{"compound": "Nb2RuCo3", "space_group": "R-3m", "system": "biaxial ε∥ = +3%, (0001) plane", "method": "MACE-MPA-0 (machine-learned potential)", "elastic strain energy [meV/atom]": 23.50, "⟨σ∥⟩ (tension positive) [GPa]": 8.870}
{"compound": "HfSi5N8", "space_group": "I-4", "system": "+2% biaxial strain in the (001) plane", "method": "DFT-HSE06", "calculated bandgap [eV]": 4.74}
{"compound": "ZrRu2Sn", "space_group": "Fm-3m", "method": "DFT-PBEsol", "bulk modulus K [GPa]": 213}
{"compound": "CrBiSe2", "space_group": "R-3m", "method": "DFT-r2SCAN", "ρ_calc [g/cm^3]": 7.026, "mean nearest-neighbor separation [Å]": 2.616, "lattice parameter a [Å]": 3.651, "lattice constant c [Å]": 25.74, "⟨d⟩ from the Se site to its 3 NNs [Å]": 2.516}
{"compound": "CuS2", "space_group": "R-3m", "method": "rev-vdW-DF2", "lowest ω_opt(Γ) (< 0 if imaginary) [cm⁻¹]": 115.5}
{"compound": "Mg2Ir3Ga", "space_group": "R-3m", "system": "lattice parameters set to Mg2Co3Ga values", "method": "DFT-HSE06", "D(E) averaged from about 0.2 eV below to about 0.2 eV above EF [states/eV per atom]": 0.619, "Voigt–Reuss–Hill shear modulus [GPa]": 38.92, "E_Hill [GPa]": 110.6, "C11 [GPa]": 396.2, "C12 [GPa]": 338.3, "C13 [GPa]": 134.1}
{"compound": "Al2NP", "space_group": "Pmma", "method": "rev-vdW-DF2", "remark": "doubtful: the cells may differ in a second way, such as a distortion that only some of them made, so their differences needn't come from the stated change", "electron band mass [m0]": 0.16}
{"compound": "CsCaI3", "space_group": "Cmcm", "method": "DFT-HSE06", "calculated Eg^dir [eV]": 4.707}